| Compound | Space group | Method | Result |
|---|---|---|---|
| Pd₁₅CuZn₄ | P4/mmm | r²SCAN | mean Bader basin volume (Pd) 15.5 Å³; mean Bader basin volume (Cu) 11.2 Å³; mean Bader basin volume (Zn) 11.1 Å³ |
| YPd₅Al | P4/mmm | r²SCAN | reflectance (450 nm) 53 %; reflectance (550 nm) 53 %; reflectance (633 nm) 51 %; reflectance (650 nm) 50 % |
| Na₂ZnP₂O₇ | P4₂/mnm | r2SCAN shifted to the HSE06 gap | refractive index at 589 nm (across c) 1.56; refractive index at 589 nm (along c) 1.57 |
| DyNi₁₂B₆ | R-3m | r²SCAN | mean Bader charge (Dy) 1.79 e; mean Bader charge (Ni) -0.01 e; mean Bader charge (B) -0.28 e |